DFT results

1. CaLaAuZn [F-43m]: HISS+SOC electronic density of states near the Fermi level (within about 0.2 eV) 0.543 states/eV per atom, average band velocity magnitude at EF 4.563 10⁵ m/s